DFT results

## Ag2MgSbSe4 (I-4, #82)
r²SCAN+rVV10 results
ħω_p: 1.42 eV
Fermi-surface rms average of vF: 2.06 ×10⁵ m/s
product of resistivity and mean free path: 56.0 ×10⁻¹⁶ Ω m²
min. plasma freq.: 0.81 eV
highest plasma frequency ωp in any direction: 1.65 eV
best-axis ρλ: 42.3 ×10⁻¹⁶ Ω m²

## YMg5Rh6 (Cmmm, #65)
DFT (r2SCAN) results
elastic stiffness C44: 67.8 GPa
elastic stiffness C55: 68.4 GPa
elastic stiffness C66: 51.6 GPa